According to r²SCAN+rVV10, with faces that a learned potential relaxed and DFT didn't, CsSc3O5 in Pnma has an E_f (5 nm NP, from slabs relaxed by MLIP, not DFT) of -3.401 eV/atom.
At the r²SCAN, with faces that a learned potential relaxed and DFT didn't level, Zr15O8 in P31m shows an E_f (5 nm NP, from slabs relaxed by MLIP, not DFT) of -1.817 eV/atom.
At the r²SCAN, with faces that a learned potential relaxed and DFT didn't level, Ba5Ru6O24 in P-1 shows an E_f (5 nm NP, from slabs relaxed by MLIP, not DFT) of -1.588 eV/atom.
At the r²SCAN, with faces that a learned potential relaxed and DFT didn't level, NaYMnO4 in Pbcm shows an E_f (5 nm NP, from slabs relaxed by MLIP, not DFT) of -2.563 eV/atom.
According to r²SCAN, with faces that a learned potential relaxed and DFT didn't, dysprosium orthogallate in Ia-3 has an E_f (5 nm NP, from slabs relaxed by MLIP, not DFT) of -2.882 eV/atom.
According to r²SCAN, with faces that a learned potential relaxed and DFT didn't, CaTa8O18F6 in Pmmm has an E_f (5 nm NP, from slabs relaxed by MLIP, not DFT) of -3.132 eV/atom.
At the r²SCAN+rVV10, with faces that a learned potential relaxed and DFT didn't level, ZrSiBi in I4/mmm (face: (0 0 1)) shows an E_f (5 nm NP, from slabs relaxed by MLIP, not DFT) of -0.264 eV/atom.
According to r²SCAN, with faces that a learned potential relaxed and DFT didn't, rhombohedral lanthanum aluminum oxide has an E_f (5 nm NP, from slabs relaxed by MLIP, not DFT) of -3.463 eV/atom.
At the r²SCAN, with faces that a learned potential relaxed and DFT didn't level, Ta27Se8S4 in C2/m shows an E_f (5 nm NP, from slabs relaxed by MLIP, not DFT) of -0.321 eV/atom.
At the r²SCAN, with faces that a learned potential relaxed and DFT didn't level, Mn2C in I4/m shows an E_f (5 nm NP, from slabs relaxed by MLIP, not DFT) of 0.261 eV/atom.
At the r²SCAN, with faces that a learned potential relaxed and DFT didn't level, indium manganite in P63cm shows an E_f (5 nm NP, from slabs relaxed by MLIP, not DFT) of -1.846 eV/atom.
At the PBEsol, with faces that a learned potential relaxed and DFT didn't level, 2H-CuAlO2 in P63/mmc shows an E_f (5 nm NP, from slabs relaxed by MLIP, not DFT) of -1.983 eV/atom.
At the PBEsol, with faces that a learned potential relaxed and DFT didn't level, Li7Ho2Ir4B6 in P4/mbm (face: (0 0 1)) shows an E_f (5 nm NP, from slabs relaxed by MLIP, not DFT) of -0.175 eV/atom.
According to r²SCAN+rVV10, with faces that a learned potential relaxed and DFT didn't, La9C56 in C2/m has an E_f (5 nm NP, from slabs relaxed by MLIP, not DFT) of 0.001 eV/atom.
At the r²SCAN, with faces that a learned potential relaxed and DFT didn't level, CaPt6Hg3B2 in P6/mmm (face: (0 0 1)) shows an E_f (5 nm NP, from slabs relaxed by MLIP, not DFT) of -0.291 eV/atom.
At the r²SCAN+U, with faces that a learned potential relaxed and DFT didn't level, MnTi3O8 in C2/m shows an E_f (5 nm NP, from slabs relaxed by MLIP, not DFT) of -2.798 eV/atom.
According to r²SCAN, with faces that a learned potential relaxed and DFT didn't, Ba3Sr3Mn4Cr2O18 in P321 has an E_f (5 nm NP, from slabs relaxed by MLIP, not DFT) of -2.498 eV/atom.
According to r²SCAN, with faces that a learned potential relaxed and DFT didn't, Sc4NbC4Br in R-3m has an E_f (5 nm NP, from slabs relaxed by MLIP, not DFT) of -0.758 eV/atom.